Calculated properties

Crystal	Space group	System	Functional	Interstitial copper binding energy [eV]	ΔV on adding one Cu atom [Å^3]	M_tot(host cell + one Cu atom) − M_tot(host cell) [Bohr magnetons]
GeSi3	P-4m2	interstitial Cu	r²SCAN	-1.72	5.0	0.00